Simulation summary

substrate-free 1L 2H-MoSe2 containing an intralayer C interstitial
functional: dielectric-dependent range-separated hybrid r²SCAN
remark: the same atoms are lower as another defect; such values missed their lab check
(+1/0) donor level above the valence band: 0.38 eV
(+1/0) donor level below the conduction band: 2.06 eV
(+1/0) transition level referenced to vacuum: -5.61 eV

theta-Al2O3, vacancy–vacancy complex (V_O–V_O), lowest formation energy configuration for each q
functional: r2SCAN
remark: its two charges lie on unlike sites or axes; not checked against measurements
(+2/0) transition level above the valence band: 2.58 eV
linear pressure coefficient of ε(+2/0) − E_VBM: -17 meV/GPa
pressure coefficient of the (+2/0) transition level relative to the conduction band, as depth below the CBM: 62 meV/GPa

diamond cubic Si, Os interstitial (Os_i), lowest formation energy configuration for each q
functional: DD-r²SCAN
(+1/0) donor level above the valence band: 0.29 eV
linear pressure coefficient of ε(+1/0) − E_VBM: -4 meV/GPa
pressure coefficient of the (+1/0) transition level relative to the conduction band, as depth below the CBM: -13 meV/GPa
experimental value: Si (Fd-3m): defect level above the valence band 0.3 eV (for Os, donor, interstitial (uncertain))

4H-SiC [#186], substitutional Ni on the C site (Ni_C), at the 2a Wyckoff position with 4 Si nearest neighbours, average distance 1.89 Å
functional: DD-RSH-CAM
remark: less sure for a partly filled d or f shell; a charge may not be stable; this method missed its lab check
(-1/-2) double acceptor level above the valence band: 3.28 eV
(-1/-2) double acceptor level below the conduction band: 0.06 eV

2H-MoTe2, substitutional P on the Mo site (P_Mo)
functional: DD-RSH-CAM
remark: this method missed its lab check
(+1/0) donor level above the valence band: 0.18 eV
(+1/0) donor level below the conduction band: 0.96 eV
(0/-1) acceptor level above the valence band: 0.63 eV
(0/-1) acceptor level below the conduction band: 0.51 eV

Hf adatom on free-standing monolayer 2H-MoS2
functional: r²SCAN+rVV10 with spin–orbit coupling
remark: the same atoms are lower as another defect; such values missed their lab check
(0/-1) acceptor level above the valence band: 2.01 eV
(0/-1) acceptor level below the conduction band: -0.28 eV
(0/-1) transition level referenced to vacuum: -4.11 eV

GeSi3 [P-4m2], Ca on Si's site, an ordered alloy, on the 2g site with 2 Si + 2 Ge neighbours at a mean 2.38 Å
functional: r²SCAN with HSE06 band edges
remark: a charge may not be stable; this method missed its lab check
(-1/-2) double acceptor level above the valence band: 0.83 eV
(-1/-2) double acceptor level below the conduction band: 0.09 eV

baddeleyite-type HfO2, substitutional Rh on the Hf site (Rh_Hf)
functional: r²SCAN with HSE06 band edges
remark: less sure for a partly filled d or f shell; a lower state may be missing; a charge may not be stable; the carriers may be the host's own; the host's gap may be too narrow
(+3/+2) triple donor level above the valence band: 0.08 eV
(+3/+2) triple donor level below the conduction band: 5.60 eV

ScAl7N8 [#8], substitutional Mo on the Al site (Mo_Al), alloy with ordered site occupancy, 2a crystallographic site with 4 adjacent nitrogen atoms, 1.91 Å away on average
functional: HSE06
remark: less sure for a partly filled d or f shell; the host's gap may be too narrow
(0/-1) acceptor level above the valence band: 4.00 eV
(0/-1) acceptor level below the conduction band: 1.38 eV

P_S in a penta-PdS2 single layer without substrate
functional: r²SCAN+rVV10
remark: such values missed their lab check
(+1/0) donor level above the valence band: -0.20 eV
(+1/0) donor level below the conduction band: 1.64 eV
(+1/0) transition level referenced to vacuum: -5.95 eV
(0/-1) acceptor level above the valence band: 1.20 eV
(0/-1) acceptor level below the conduction band: 0.23 eV
(0/-1) transition level referenced to vacuum: -4.55 eV

β-MoSi2 [P6222], interstitial Zn
functional: r²SCAN with HSE06 band edges
remark: an unsure finite-size correction; a lower state may be missing; this method missed its lab check
(+2/0) transition level above the valence band: 0.46 eV
(+2/0) transition level below the conduction band: 0.08 eV

cubic diamond (C), Cl substitutional (Cl_C), lowest formation energy configuration for each q
functional: HSE06
remark: the spin is unsure
(+1/0) donor level above the valence band: 2.70 eV
linear pressure coefficient of ε(+1/0) − E_VBM: 5 meV/GPa
pressure coefficient of the (+1/0) transition level relative to the conduction band, as depth below the CBM: 1 meV/GPa

copper on the nitrogen site in freestanding monolayer h-BN
functional: rev-vdW-DF2
remark: such values missed their lab check
(+2/+1) double donor level above the valence band: -1.35 eV
(+2/+1) transition level referenced to vacuum: -7.32 eV
(+1/0) donor level above the valence band: 0.76 eV
(+1/0) transition level referenced to vacuum: -5.21 eV
(0/-1) acceptor level above the valence band: 4.17 eV
(0/-1) transition level referenced to vacuum: -1.80 eV

zinc-blende ZnTe, substitutional Si on the Te site (Si_Te)
functional: r²SCAN+rVV10 with HSE06 band edges
remark: spin-orbit coupling matters here, and is left out
(-1/-2) double acceptor level above the valence band: 1.14 eV
(-1/-2) double acceptor level below the conduction band: 1.18 eV

w-AlN, substitutional Ge on the Al site (Ge_Al), total magnetic moment 1 μB for q = 0 and 0 μB for q = -1
functional: HSE06
remark: one charge is never the lowest (negative U)
(0/-1) acceptor level above the valence band: 4.29 eV
(0/-1) acceptor level below the conduction band: 1.31 eV

sinoite (Si2ON2), substitutional Fe on the Si site (Fe_Si)
functional: r²SCAN with HSE06 band edges
remark: less sure for a partly filled d or f shell; an unsure finite-size correction; the host's gap may be too narrow; this method missed its lab check
(-1/-2) double acceptor level above the valence band: 4.98 eV
(-1/-2) double acceptor level below the conduction band: 1.63 eV

O interstitial in amorphous Ga2O3, site where the 0 charge state forms a peroxide anion, each O coordinated to two Ga, at 1.97 and 2.01 Å for one O and 1.88 and 2.12 Å for the other
functional: HSE06
remark: a learned potential made the glass; not checked against measurements, and a related check on crystals missed; one site in one model
(0/-2) transition level above the valence band: 1.85 eV

cubic Dy2O3, substitutional Si on the O site (Si_O)
functional: G₀W₀@r²SCAN + r²SCAN relaxation energies
remark: an unsure finite-size correction; a charge may not be stable; the host's gap may be too narrow; the carriers probably lie mostly on the host's atoms; not converged with the cell's size; not checked against measurements; 4f levels left out
(+5/+4) transition level above the valence band: 2.08 eV

Nb at the Mo site of a free-standing 2H-phase Janus MoSSe monolayer
functional: rev-vdW-DF2
remark: such values missed their lab check
(0/-1) acceptor level above the valence band: 0.46 eV
(0/-1) acceptor level below the conduction band: 1.16 eV
(0/-1) transition level referenced to vacuum: -5.40 eV

Cr_W+V_S defect complex in free-standing 2H-WS2 single layer
functional: rev-vdW-DF2
remark: its spin or shape changed in this method; such values missed their lab check
(0/-1) acceptor level above the valence band: 1.14 eV
(0/-1) acceptor level below the conduction band: 0.73 eV
(0/-1) transition level referenced to vacuum: -4.79 eV

baddeleyite (ZrO2), substitutional Hg on the Zr site (Hg_Zr), total magnetic moment 1 μB for q = -1 and 0 μB for q = -2
functional: r2SCAN
remark: one charge is never the lowest (negative U); this method missed its lab check
(-1/-2) double acceptor level above the valence band: 0.86 eV
(-1/-2) double acceptor level below the conduction band: 3.29 eV

HfZrO4 [Pc], W on Hf's site next to a vacancy of Zr, an ordered alloy, in its lowest form at each charge
functional: HSE06
remark: not checked against measurements
(-2/-3) triple acceptor level above the valence band: 3.60 eV
linear pressure coefficient of ε(-2/-3) − E_VBM: -6 meV/GPa
pressure coefficient of the (-2/-3) transition level relative to the conduction band, as depth below the CBM: 17 meV/GPa

InGaZnO4 [P2/m], Si on Ga's site next to a vacancy of O, with its cations ordered, on the O site with 1 Ga + 3 In neighbours at a mean 2.15 Å, net spin 0 μB at charge +3 and 1 μB at charge +2
functional: HSE06
remark: one charge is never the lowest (negative U); the pair isn't bound at some charges
(+3/+2) triple donor level above the valence band: 2.71 eV
(+3/+2) triple donor level below the conduction band: 0.31 eV

fluorite CaF2, N interstitial (N_i)
functional: DD-RSH-CAM
remark: a lower state may be missing; the carriers may be the host's own; a charge may not be stable; the host's gap may be too wide; this method missed its lab check
(+3/+2) triple donor level above the valence band: 3.18 eV
(+3/+2) triple donor level below the conduction band: 10.17 eV
(+2/+1) double donor level above the valence band: 4.57 eV
(+2/+1) double donor level below the conduction band: 8.77 eV